r2SCAN meta-GGA predicts that copper germanide (Cu4Ge) (P4/nbm) has an enthalpy of formation of 0.16 eV atom⁻¹.

HSE06 hybrid DFT predicts that Ga4Al3SbAs6 (R3m) has an enthalpy of formation of -0.47 eV atom⁻¹.

r2SCAN meta-GGA gives intermetallic Mg4LaGa3 (P4/mmm) an enthalpy of formation of -0.39 eV atom⁻¹.

mBEEF gives intermetallic Ir2PtPd (P4/mmm) an enthalpy of formation of 0.16 eV atom⁻¹.

SevenNet-0+D3(BJ) (machine-learned potential) gives magnesium mercury zinc telluride (Mg2Hg3Zn2Te7) (R3m) an enthalpy of formation of -0.38 eV atom⁻¹.

SCAN predicts that lanthanum zirconium arsenide (LaZrAs2) (R-3m) (remark: doubtful: it includes the strain energy of another functional's geometry) has an enthalpy of formation of -1.50 eV atom⁻¹.

r2SCAN meta-GGA predicts that intermetallic TiAu3 (Pmmn) has an enthalpy of formation of -0.36 eV atom⁻¹.

DFT (PBEsol) predicts that tantalum sulfide (Ta9S8) (P1) has an enthalpy of formation of -0.84 eV atom⁻¹.

SCAN+rVV10 gives intermetallic NbWMo2Co12 (P-6m2) (remark: doubtful: it includes the strain energy of another functional's geometry) an enthalpy of formation of 0.03 eV atom⁻¹.

DFT (PBEsol) predicts that intermetallic Sc4IrCoAu2 (R-3m) has an enthalpy of formation of -0.69 eV atom⁻¹.

DFT (PBEsol) gives TaIr2Al3 (P4/mmm) an enthalpy of formation of -0.71 eV atom⁻¹.

MACE-MPA-0 (machine-learned potential) gives CaGe3Te4 (Pm) an enthalpy of formation of -0.45 eV atom⁻¹.

SevenNet-l3i5 (machine-learned potential) gives lanthanum cadmium silver silicide (LaCdAg3Si2) (Amm2) an enthalpy of formation of -0.34 eV atom⁻¹.

PET-MAD-S 1.6 (machine-learned potential) predicts that Ag2CdSiS2Se2 (C2) has an enthalpy of formation of -0.51 eV atom⁻¹.

DFT-LDA predicts that Ir4Pt6Ni2CuAu3 (P1) (remark: doubtful: it includes the strain energy of another functional's geometry) has an enthalpy of formation of 0.10 eV atom⁻¹.

r2SCAN meta-GGA predicts that intermetallic ZrPt6Ag (Cmmm) (Cmmm-type ordering) has an enthalpy of formation of -0.56 eV atom⁻¹.

HSE06 hybrid DFT predicts that SrMoWS6 (C2/m) has an enthalpy of formation of -0.84 eV atom⁻¹.

RPA@r2SCAN predicts that Ca2IrO4 (I4/mmm) has an enthalpy of formation of -2.06 eV atom⁻¹.

r2SCAN meta-GGA gives MgZn4Se2Te3 (R3m) an enthalpy of formation of -0.73 eV atom⁻¹.

DFT-LDA predicts that hafnium tin platinum telluride (HfSn2PtTe8) (P2/m) (remark: doubtful: it includes the strain energy of another functional's geometry) has an enthalpy of formation of -0.27 eV atom⁻¹.

r2SCAN meta-GGA predicts that Rb3Cs3Cd6AsP5 (P31m) has an enthalpy of formation of -0.46 eV atom⁻¹.

SCAN+rVV10 gives HfSnPtS6 (P3m1) (remark: doubtful: it includes the strain energy of another functional's geometry) an enthalpy of formation of -0.97 eV atom⁻¹.

HSE06 hybrid DFT gives intermetallic MnFe8Ni3 (Pmmm) (remark: doubtful) an enthalpy of formation of -0.14 eV atom⁻¹.

HSE06 hybrid DFT predicts that W3Si5C8 (P3m1) (remark: doubtful: it includes the strain energy of another functional's geometry) has an enthalpy of formation of 0.23 eV atom⁻¹.